Computed values

- IrO2/AlN/IrO2 stack in short circuit ((0001)-oriented wurtzite film, O-terminated (101) electrodes), 8 cation planes thick, rutile IrO2 strained to fit the film, single domain, polarized from bottom to top, with one N vacancy in the outermost layer at the bottom interface, one per 50 Å², neutral cell, planes counted from the interface that the polarization points away from: r2SCAN+rVV10 (remark: not checked against measurements; an electrode reconstructed) energy shift of the bands in cation layer 1 upon defect formation (E_F set to zero) -0.30 eV, energy shift of the bands in cation layer 2 upon defect formation (E_F set to zero) -0.31 eV, energy shift of the bands in cation layer 3 upon defect formation (E_F set to zero) -0.28 eV, energy shift of the bands in cation layer 4 upon defect formation (E_F set to zero) -0.23 eV, energy shift of the bands in cation layer 5 upon defect formation (E_F set to zero) -0.18 eV, energy shift of the bands in cation layer 6 upon defect formation (E_F set to zero) -0.13 eV
- short-circuited IrAl(110)/ZrO2(001)/IrAl(110) capacitor with a ferroelectric Pca2_1 film, 8 cation planes thick, CsCl-type IrAl strained to fit the film, abrupt single-domain model, polarization counted from cubic fluorite, polarized from bottom to top, with one O moved from the film's outermost layer into the electrode at the top interface, one per 80 Å², neutral cell, planes counted from the interface that the polarization points away from: r2SCAN+rVV10 (remark: not checked against measurements) energy shift of the bands in cation layer 1 upon defect formation (E_F set to zero) -0.03 eV, energy shift of the bands in cation layer 2 upon defect formation (E_F set to zero) -0.07 eV, energy shift of the bands in cation layer 3 upon defect formation (E_F set to zero) -0.10 eV, energy shift of the bands in cation layer 4 upon defect formation (E_F set to zero) -0.14 eV, energy shift of the bands in cation layer 5 upon defect formation (E_F set to zero) -0.19 eV, energy shift of the bands in cation layer 6 upon defect formation (E_F set to zero) -0.23 eV
- a shorted capacitor of polar (Pca21) ZrO2 (001) between RuAl(110) electrodes, 8 cation planes thick, CsCl-type RuAl strained to fit the film, abrupt single-domain model, polarization counted from cubic fluorite, polarized from bottom to top, with one O moved from the film's outermost layer into the electrode at the top interface, one per 80 Å², neutral cell, planes counted from the interface that the polarization points away from: r2SCAN+rVV10 (remark: not checked against measurements) energy shift of the bands in cation layer 1 upon defect formation (E_F set to zero) -0.04 eV, energy shift of the bands in cation layer 2 upon defect formation (E_F set to zero) -0.08 eV, energy shift of the bands in cation layer 3 upon defect formation (E_F set to zero) -0.12 eV, energy shift of the bands in cation layer 4 upon defect formation (E_F set to zero) -0.16 eV, energy shift of the bands in cation layer 5 upon defect formation (E_F set to zero) -0.20 eV, energy shift of the bands in cation layer 6 upon defect formation (E_F set to zero) -0.25 eV
- MFM capacitor at 0 V (ferroelectric: Pca21 Hf0.5Zr0.5O2 (111), both electrodes: Ir (111)), 6 cation planes thick, ordered alloy, fcc Ir strained to fit the film, abrupt single-domain model, polarization counted from cubic fluorite, polarized from bottom to top, with one O vacancy just above cation plane 5 from the bottom (by its place in the cubic fluorite), on a site that is threefold in the bulk, one per 45 Å², neutral cell, planes counted from the interface that the polarization points away from: r2SCAN+rVV10 (remark: not checked against measurements; the vacancy moved to another sort of site, and these values are for that one) energy shift of the bands in cation layer 1 upon defect formation (E_F set to zero) -0.01 eV, energy shift of the bands in cation layer 2 upon defect formation (E_F set to zero) -0.01 eV, energy shift of the bands in cation layer 3 upon defect formation (E_F set to zero) -0.02 eV, energy shift of the bands in cation layer 4 upon defect formation (E_F set to zero) -0.03 eV, energy shift of the bands in cation layer 5 upon defect formation (E_F set to zero) -0.09 eV, energy shift of the bands in cation layer 6 upon defect formation (E_F set to zero) 0.01 eV
- RuO2/o-HfO2/RuO2 stack in short circuit ((001)-oriented Pca2_1 film, O-terminated (100) electrodes), 8 cation planes thick, rutile RuO2 strained to fit the film, abrupt single-domain model, polarization counted from cubic fluorite, polarized from bottom to top, with one O moved from the film's outermost layer into the electrode at the top interface, one per 79 Å², neutral cell, planes counted from the interface that the polarization points away from: r2SCAN+rVV10 (remark: not checked against measurements; an electrode reconstructed) energy shift of the bands in cation layer 1 upon defect formation (E_F set to zero) -0.04 eV, energy shift of the bands in cation layer 2 upon defect formation (E_F set to zero) -0.07 eV, energy shift of the bands in cation layer 3 upon defect formation (E_F set to zero) -0.09 eV, energy shift of the bands in cation layer 4 upon defect formation (E_F set to zero) -0.13 eV, energy shift of the bands in cation layer 5 upon defect formation (E_F set to zero) -0.18 eV, energy shift of the bands in cation layer 6 upon defect formation (E_F set to zero) -0.25 eV